Relaxed structures from a DFT study of the reaction O-Mn(C5H5)* + NH3 → O-Mn(NH2)* + CpH (co-reactant's ligand exchange; following O-H* + MnCp2 → O-Mn(C5H5)* + CpH; the grafted Mn is bonded to one O and one OH of the surface) on α-cristobalite SiO2(101) with 4.9 single silanols per nm²

They can include metastable forms and reference structures, such as a clean host or a free molecule. Learned potentials proposed many of the starting structures, and made any amorphous part.

A slab (H17MnNO64Si32, net moment 5 μB), relaxed in r2SCAN+rVV10 with the first 40 atoms held:
115
Lattice="12.8567 0 0 -2.0524 12.6918 0 0 0 25" pbc="T T F"
H 7.08 2.814 6
H 3.353 5.987 6
H -0.375 9.16 6
H 8.755 12.333 6
H 1.73 0.184 6.474
H 10.859 3.357 6.474
H 7.132 6.53 6.474
H 3.405 9.703 6.474
O 5.86 1.102 7.332
O 2.133 4.275 7.332
O 11.262 7.448 7.332
O 7.535 10.621 7.332
Si 6.589 2.542 7.355
Si 2.862 5.715 7.355
Si -0.866 8.888 7.355
Si 8.264 12.061 7.355
Si 2.254 0.295 7.843
O 9.267 0.518 7.774
Si 11.383 3.467 7.843
O 5.539 3.691 7.774
Si 7.656 6.64 7.843
O 1.812 6.864 7.774
Si 3.929 9.813 7.843
O 10.941 10.037 7.774
O 0 2.816 7.898
O 9.129 5.989 7.898
O 5.402 9.162 7.898
O 1.675 12.335 7.898
Si 5.232 0.017 8.345
O 2.383 1.84 8.29
Si 1.505 3.19 8.345
O 11.512 5.013 8.29
Si 10.634 6.363 8.345
O 7.785 8.186 8.29
Si 6.907 9.536 8.345
O 4.058 11.358 8.29
O 7.806 2.577 8.414
O 4.078 5.75 8.414
O 0.351 8.923 8.414
O 9.481 12.096 8.414
Si 9.106 1.72 8.849
Si 10.777 11.238 8.849
O 10.407 2.676 8.864
Si 5.375 4.89 8.856
O 6.68 5.842 8.864
Si 1.652 8.069 8.856
O 2.956 9.021 8.863
O -0.774 12.191 8.863
O 5.287 0.65 9.827
O 1.536 3.828 9.825
O 10.626 6.99 9.835
O 6.942 10.165 9.825
O 8.924 1.135 10.345
O 5.156 4.308 10.347
O 10.555 10.669 10.342
O 1.463 7.545 10.375
Si 4.58 0.368 11.243
O 0.059 2.177 11.228
O 1.74 11.65 11.162
Si 0.869 3.581 11.268
O 9.196 5.355 11.314
Si 9.984 6.771 11.3
O 5.531 8.46 11.252
Si 6.286 9.887 11.266
O 3.567 1.576 11.571
O -0.123 4.804 11.613
O 5.24 11.092 11.572
O 8.985 7.99 11.655
Si 9.407 1.353 11.875
Si 5.642 4.488 11.884
Si 1.947 7.726 11.911
Si 11.066 10.877 11.863
O -0.325 10.232 12.044
O 10.874 0.739 12.137
O 7.115 3.86 12.072
O 3.415 7.113 12.142
O -1.642 12.446 12.232
O 9.501 2.912 12.259
O 5.751 6.041 12.29
O 5.728 0.35 12.399
Si 12.422 1.123 12.364
O 2.026 3.554 12.4
Si 8.639 4.277 12.396
O 11.174 6.779 12.397
Si 4.978 7.454 12.418
O 2.057 9.289 12.366
O 7.435 9.971 12.397
Si 1.188 10.688 12.359
Si 3.341 2.675 12.742
Si 5.038 12.241 12.681
O 8.349 0.54 12.809
O 4.609 3.673 12.834
Si -0.364 5.922 12.763
Si 8.768 9.128 12.798
O 10.034 10.129 12.85
O 0.898 6.935 12.856
O -0.209 1.801 13.83
O 5.292 8.151 13.829
O 1.469 11.396 13.768
O 8.728 4.878 13.895
O 3.018 1.889 14.132
O 4.777 11.462 14.138
H 3.257 0.95 14.154
H 0.697 1.763 14.168
O -0.66 5.199 14.188
H 9.587 5.158 14.227
H -0.425 4.269 14.273
O 8.575 8.496 14.273
H 7.725 8.065 14.425
H 5.493 10.854 14.37
H 4.584 8.34 14.575
Mn 2.851 10.423 14.674
N 3.574 8.882 15.643
H 2.917 8.141 15.864
H 4.11 9.031 16.492

A slab (H17MnNO64Si32, net moment 5 μB), relaxed in r2SCAN+rVV10 with the first 40 atoms held:
115
Lattice="12.8567 0 0 -2.0524 12.6918 0 0 0 25" pbc="T T F"
H 7.08 2.814 6
H 3.353 5.987 6
H -0.375 9.16 6
H 8.755 12.333 6
H 1.73 0.184 6.474
H 10.859 3.357 6.474
H 7.132 6.53 6.474
H 3.405 9.703 6.474
O 5.86 1.102 7.332
O 2.133 4.275 7.332
O 11.262 7.448 7.332
O 7.535 10.621 7.332
Si 6.589 2.542 7.355
Si 2.862 5.715 7.355
Si -0.866 8.888 7.355
Si 8.264 12.061 7.355
Si 2.254 0.295 7.843
O 9.267 0.518 7.774
Si 11.383 3.467 7.843
O 5.539 3.691 7.774
Si 7.656 6.64 7.843
O 1.812 6.864 7.774
Si 3.929 9.813 7.843
O 10.941 10.037 7.774
O 0 2.816 7.898
O 9.129 5.989 7.898
O 5.402 9.162 7.898
O 1.675 12.335 7.898
Si 5.232 0.017 8.345
O 2.383 1.84 8.29
Si 1.505 3.19 8.345
O 11.512 5.013 8.29
Si 10.634 6.363 8.345
O 7.785 8.186 8.29
Si 6.907 9.536 8.345
O 4.058 11.358 8.29
O 7.806 2.577 8.414
O 4.078 5.75 8.414
O 0.351 8.923 8.414
O 9.481 12.096 8.414
Si 9.109 1.721 8.849
O 10.407 2.679 8.863
Si 5.379 4.895 8.853
O 6.68 5.85 8.861
Si 1.649 8.064 8.855
O 2.953 9.019 8.862
Si 10.776 11.236 8.853
O -0.776 12.189 8.863
O 1.518 3.818 9.829
O 10.655 7.013 9.819
O 6.919 10.189 9.819
O 5.268 0.611 9.853
O 1.453 7.48 10.347
O 10.533 10.661 10.34
O 8.94 1.151 10.352
O 5.201 4.335 10.356
O 0.036 2.169 11.248
O 9.146 5.379 11.216
Si 9.958 6.781 11.247
O 5.407 8.558 11.218
Si 6.225 9.954 11.248
Si 4.529 0.413 11.272
Si 0.84 3.58 11.27
O 1.644 11.724 11.277
O 3.606 1.697 11.575
O -0.179 4.797 11.585
O 8.945 7.996 11.567
O 5.22 11.182 11.574
Si 9.377 1.405 11.89
Si 5.633 4.58 11.899
Si 1.895 7.726 11.888
Si 11.024 10.853 11.873
O -0.381 10.201 12.067
O 10.829 0.787 12.219
O 9.486 2.974 12.243
O 7.102 3.97 12.192
O 5.761 6.155 12.249
O 3.367 7.116 12.16
O 2.006 9.288 12.241
O -1.713 12.422 12.246
Si 12.399 1.124 12.394
O 1.979 3.591 12.412
Si 8.654 4.35 12.373
O 11.105 6.774 12.387
Si 4.907 7.519 12.367
O 7.371 9.957 12.388
Si 1.14 10.652 12.425
O 5.645 0.358 12.491
Si -0.419 5.921 12.728
Si 8.698 9.095 12.732
Si 5.015 12.277 12.74
O 8.256 0.672 12.807
Si 3.332 2.766 12.795
O 4.567 3.829 12.841
O 0.84 6.927 12.827
O 9.957 10.1 12.837
O 8.923 5.04 13.83
O 5.142 8.233 13.819
O -0.168 1.79 13.857
O 1.324 11.265 13.873
H 0.765 1.809 14.118
H 9.848 5.03 14.119
O -0.777 5.19 14.144
H 6.059 8.232 14.13
O 8.346 8.337 14.132
O 3.134 1.994 14.169
H 8.669 7.433 14.234
H 4.794 10.595 14.195
O 4.925 11.552 14.201
H -0.383 4.325 14.303
Mn 3.948 0.266 14.504
H 4.185 12.667 15.769
N 5.431 0.525 16.068
H 5.719 1.495 16.143
H 5.178 0.218 17.001

A slab (H17MnNO64Si32, net moment 5 μB), relaxed in r2SCAN+rVV10 with the first 40 atoms held:
115
Lattice="12.8567 0 0 -2.0524 12.6918 0 0 0 25" pbc="T T F"
H 7.08 2.814 6
H 3.353 5.987 6
H -0.375 9.16 6
H 8.755 12.333 6
H 1.73 0.184 6.474
H 10.859 3.357 6.474
H 7.132 6.53 6.474
H 3.405 9.703 6.474
O 5.86 1.102 7.332
O 2.133 4.275 7.332
O 11.262 7.448 7.332
O 7.535 10.621 7.332
Si 6.589 2.542 7.355
Si 2.862 5.715 7.355
Si -0.866 8.888 7.355
Si 8.264 12.061 7.355
Si 2.254 0.295 7.843
O 9.267 0.518 7.774
Si 11.383 3.467 7.843
O 5.539 3.691 7.774
Si 7.656 6.64 7.843
O 1.812 6.864 7.774
Si 3.929 9.813 7.843
O 10.941 10.037 7.774
O 0 2.816 7.898
O 9.129 5.989 7.898
O 5.402 9.162 7.898
O 1.675 12.335 7.898
Si 5.232 0.017 8.345
O 2.383 1.84 8.29
Si 1.505 3.19 8.345
O 11.512 5.013 8.29
Si 10.634 6.363 8.345
O 7.785 8.186 8.29
Si 6.907 9.536 8.345
O 4.058 11.358 8.29
O 7.806 2.577 8.414
O 4.078 5.75 8.414
O 0.351 8.923 8.414
O 9.481 12.096 8.414
Si 9.104 1.719 8.849
O 10.409 2.672 8.866
Si 5.379 4.894 8.854
O 6.682 5.847 8.863
Si 1.65 8.068 8.857
O 2.956 9.018 8.861
Si 10.778 11.235 8.852
O -0.779 12.196 8.864
O 5.266 0.647 9.83
O 1.511 3.8 9.841
O 10.659 7.006 9.822
O 6.935 10.186 9.818
O 8.898 1.146 10.345
O 10.559 10.649 10.34
O 5.198 4.339 10.363
O 1.459 7.512 10.361
O 9.237 5.316 11.232
O 5.48 8.507 11.211
O 1.698 11.692 11.217
Si 4.557 0.392 11.254
O 0.051 2.184 11.331
Si 0.86 3.589 11.297
Si 9.989 6.751 11.26
Si 6.258 9.926 11.251
O 3.588 1.649 11.574
O -0.132 4.816 11.63
O 8.947 7.939 11.595
O 5.23 11.128 11.584
Si 9.368 1.339 11.88
Si 5.679 4.552 11.897
Si 1.93 7.758 11.896
Si 11.061 10.827 11.871
O 10.83 0.693 12.114
O 7.153 3.948 12.139
O 3.399 7.123 12.131
O -0.331 10.214 12.074
O 9.51 2.897 12.276
O 5.771 6.114 12.294
O 2.049 9.311 12.284
O -1.704 12.399 12.256
O 5.708 0.39 12.412
Si 12.373 1.076 12.377
O 2.027 3.585 12.421
Si 8.705 4.294 12.38
O 11.143 6.789 12.393
Si 4.942 7.498 12.369
O 7.414 9.945 12.382
Si 1.189 10.691 12.427
Si 3.379 2.754 12.737
Si 8.726 9.068 12.74
Si 5.008 12.238 12.739
O 8.309 0.564 12.826
O 4.638 3.75 12.842
Si -0.376 5.959 12.756
O 0.887 6.954 12.844
O 10.003 10.054 12.828
O 8.944 4.987 13.836
O 5.156 8.234 13.812
O 1.368 11.402 13.822
O -0.224 1.739 13.858
O 3.183 1.988 14.176
H 9.853 4.962 14.165
O -0.736 5.262 14.187
H 6.058 8.21 14.163
O 8.364 8.35 14.156
H 4.763 10.531 14.17
O 4.729 11.498 14.167
H 2.262 1.748 14.345
H 8.723 7.47 14.315
H -0.184 4.53 14.475
H 12.26 1.263 14.605
Mn 2.487 12.618 14.792
N 5.531 1.015 15.977
H 5.209 1.896 16.35
H 6.329 0.709 16.516

A slab (H17MnNO64Si32, net moment 5 μB), relaxed in r2SCAN+rVV10 with the first 40 atoms held:
115
Lattice="12.8567 0 0 -2.0524 12.6918 0 0 0 25" pbc="T T F"
H 7.08 2.814 6
H 3.353 5.987 6
H -0.375 9.16 6
H 8.755 12.333 6
H 1.73 0.184 6.474
H 10.859 3.357 6.474
H 7.132 6.53 6.474
H 3.405 9.703 6.474
O 5.86 1.102 7.332
O 2.133 4.275 7.332
O 11.262 7.448 7.332
O 7.535 10.621 7.332
Si 6.589 2.542 7.355
Si 2.862 5.715 7.355
Si -0.866 8.888 7.355
Si 8.264 12.061 7.355
Si 2.254 0.294 7.843
O 9.266 0.518 7.774
Si 11.383 3.467 7.843
O 5.539 3.691 7.774
Si 7.656 6.64 7.843
O 1.812 6.864 7.774
Si 3.929 9.813 7.843
O 10.942 10.037 7.774
O 0 2.816 7.898
O 9.129 5.989 7.898
O 5.402 9.162 7.898
O 1.675 12.335 7.898
Si 5.232 0.017 8.345
O 2.383 1.84 8.29
Si 1.505 3.19 8.345
O 11.512 5.013 8.29
Si 10.634 6.363 8.345
O 7.785 8.186 8.29
Si 6.907 9.536 8.345
O 4.058 11.358 8.29
O 7.806 2.577 8.414
O 4.078 5.75 8.414
O 0.351 8.923 8.414
O 9.48 12.096 8.414
Si 9.109 1.721 8.849
O 10.406 2.679 8.864
Si 5.378 4.895 8.854
O 6.68 5.85 8.862
Si 1.649 8.065 8.855
O 2.953 9.019 8.862
Si 10.776 11.236 8.853
O -0.776 12.19 8.863
O 1.518 3.821 9.828
O 10.65 7.011 9.821
O 6.917 10.19 9.819
O 5.272 0.615 9.85
O 1.453 7.487 10.349
O 10.54 10.659 10.341
O 8.941 1.146 10.35
O 5.2 4.335 10.357
O 0.023 2.184 11.249
O 9.136 5.391 11.229
O 5.412 8.559 11.223
Si 6.223 9.958 11.248
Si 4.525 0.42 11.264
Si 0.837 3.589 11.269
Si 9.955 6.789 11.252
O 1.644 11.729 11.271
O 3.602 1.705 11.559
O -0.175 4.813 11.581
O 8.949 8.01 11.572
O 5.214 11.185 11.571
Si 9.377 1.407 11.887
Si 5.63 4.578 11.901
Si 1.894 7.736 11.891
Si 11.028 10.864 11.873
O -0.378 10.214 12.082
O 10.827 0.79 12.225
O 9.485 2.977 12.23
O 7.098 3.968 12.198
O 3.365 7.122 12.161
O 2.008 9.298 12.243
O -1.71 12.435 12.231
O 5.756 6.152 12.252
Si 12.398 1.133 12.394
O 1.976 3.594 12.411
Si 8.651 4.35 12.377
O 11.102 6.78 12.392
Si 4.907 7.519 12.371
O 7.37 9.971 12.387
Si 1.146 10.665 12.429
O 5.642 0.368 12.485
Si -0.418 5.93 12.729
Si 8.699 9.113 12.733
Si 5.011 12.283 12.735
O 8.252 0.678 12.804
Si 3.325 2.762 12.789
O 4.565 3.822 12.843
O 0.838 6.941 12.83
O 9.957 10.117 12.838
O 8.921 5.019 13.842
O 5.139 8.23 13.825
O -0.163 1.79 13.858
O 1.343 11.288 13.871
H 0.77 1.794 14.12
H 9.846 5.009 14.13
O -0.771 5.195 14.143
H 6.056 8.24 14.134
O 8.342 8.364 14.137
O 3.131 1.975 14.154
H 4.764 10.617 14.21
O 4.917 11.571 14.2
H -0.365 4.336 14.304
H 8.701 7.479 14.27
Mn 4.018 0.272 14.499
H 6.37 0.223 15.73
H 5.846 1.783 15.723
N 5.568 0.824 15.912
H 5.357 0.771 16.902

A slab (H17MnNO64Si32, net moment 5 μB), relaxed in r2SCAN+rVV10 with the first 40 atoms held:
115
Lattice="12.8567 0 0 -2.0524 12.6918 0 0 0 25" pbc="T T F"
H 7.08 2.814 6
H 3.353 5.987 6
H -0.375 9.16 6
H 8.755 12.333 6
H 1.73 0.184 6.474
H 10.859 3.357 6.474
H 7.132 6.53 6.474
H 3.405 9.703 6.474
O 5.86 1.102 7.332
O 2.133 4.275 7.332
O 11.262 7.448 7.332
O 7.535 10.621 7.332
Si 6.589 2.542 7.355
Si 2.862 5.715 7.355
Si -0.866 8.888 7.355
Si 8.264 12.061 7.355
Si 2.254 0.295 7.843
O 9.267 0.518 7.774
Si 11.383 3.467 7.843
O 5.539 3.691 7.774
Si 7.656 6.64 7.843
O 1.812 6.864 7.774
Si 3.929 9.813 7.843
O 10.941 10.037 7.774
O 0 2.816 7.898
O 9.129 5.989 7.898
O 5.402 9.162 7.898
O 1.675 12.335 7.898
Si 5.232 0.017 8.345
O 2.383 1.84 8.29
Si 1.505 3.19 8.345
O 11.512 5.013 8.29
Si 10.634 6.363 8.345
O 7.785 8.186 8.29
Si 6.907 9.536 8.345
O 4.058 11.358 8.29
O 7.806 2.577 8.414
O 4.078 5.75 8.414
O 0.351 8.923 8.414
O 9.481 12.096 8.414
Si 9.109 1.721 8.849
O 10.407 2.679 8.864
Si 5.379 4.895 8.854
O 6.681 5.85 8.862
Si 1.649 8.062 8.851
O 2.951 9.02 8.862
Si 10.778 11.236 8.854
O -0.776 12.192 8.862
O 5.236 0.63 9.849
O 1.514 3.833 9.82
O 10.651 7.012 9.82
O 6.933 10.19 9.818
O 1.459 7.451 10.333
O 10.562 10.654 10.343
O 8.938 1.146 10.353
O 5.203 4.339 10.36
O 9.17 5.373 11.236
O 5.429 8.545 11.205
Si 6.243 9.94 11.244
Si 4.512 0.437 11.28
O 0.049 2.184 11.252
Si 0.837 3.603 11.261
Si 9.968 6.784 11.257
O 1.65 11.737 11.289
O 3.583 1.702 11.628
O -0.188 4.815 11.576
O 8.951 7.996 11.581
O 5.227 11.163 11.567
Si 9.402 1.388 11.886
Si 5.655 4.579 11.898
Si 1.914 7.71 11.867
Si 11.049 10.86 11.877
O 3.387 7.103 12.142
O -0.359 10.211 12.107
O 10.857 0.778 12.196
O 9.494 2.954 12.248
O 7.12 3.961 12.178
O 2.033 9.28 12.174
O -1.684 12.432 12.228
O 5.786 6.152 12.257
Si 12.424 1.128 12.393
O 1.989 3.643 12.387
Si 8.671 4.336 12.383
O 11.119 6.795 12.393
Si 4.925 7.512 12.359
O 7.379 9.961 12.391
Si 1.178 10.639 12.422
O 5.678 0.399 12.453
Si -0.408 5.934 12.729
Si 8.713 9.106 12.738
Si 5.019 12.286 12.695
O 8.303 0.617 12.811
Si 3.323 2.816 12.803
O 4.592 3.83 12.849
O 0.861 6.93 12.82
O 9.97 10.113 12.833
O 8.93 5.009 13.845
O 5.157 8.247 13.804
O -0.156 1.783 13.857
O 1.437 11.202 13.877
O -0.762 5.208 14.146
H 6.061 8.19 14.146
O 8.354 8.371 14.147
H 0.763 1.756 14.166
O 3.031 2.139 14.22
H 9.848 4.983 14.153
H 4.886 10.609 14.21
O 4.718 11.562 14.153
H -0.32 4.375 14.343
H 8.739 7.502 14.309
Mn 2.636 12.375 14.721
H 3.815 1.944 14.926
N 4.886 1.326 15.787
H 5.761 1.837 15.754
H 4.584 1.344 16.754
